Simulation summary

* SrAu2Zn2 (space group I4/mmm, tetragonal): rev-vdW-DF2 energy of formation -0.53 eV per atom
* half-Heusler HfRhSb: DFT-PBEsol calculated band gap 1.15 eV
* ordered Hf3Te0.5Se1.5 (space group Amm2, orthorhombic), +1% biaxial strain in the (001) plane: optB88-vdW density of states within about 0.2 eV of the Fermi level 0.371 states/eV per atom
* CoPtSi4 (space group P4/mmm, tetragonal): DFT-PBEsol (remark: without LO-TO splitting) top optical phonon 415 cm⁻¹
* ordered In0.5Ga0.5As0.5Sb0.5 (space group P4mm, tetragonal), -0.75% biaxial strain in the (001) plane: r2SCAN+SOC density of states within about 0.2 eV of the Fermi level 0.339 states/eV per atom, mean Fermi velocity 8.431 10⁵ m/s, energy relative to the unstrained cell 1.069 meV/atom, mean in-plane stress, positive in tension -0.805 GPa
* ordered Cd0.25Hg0.25Zn0.5S (space group I-4, tetragonal), on the lattice of CdHgZn2Se4: DFT-HSE06 calculated band gap 1.63 eV
* Ti5Rh3 (space group Im-3m, cubic): DFT-PBEsol Poisson's ratio (Hill average) 0.371, longitudinal speed of sound in a polycrystal 5.723 km/s, transverse speed of sound in a polycrystal 2.589 km/s, elastic Debye temperature 355.6 K
* SnGe5N8 (space group F-43m), +0.8% biaxial strain in the (001) plane: DFT-PBEsol (remark: doubtful) lattice thermal conductivity along the c axis at 300 K 30.85 W/(m K)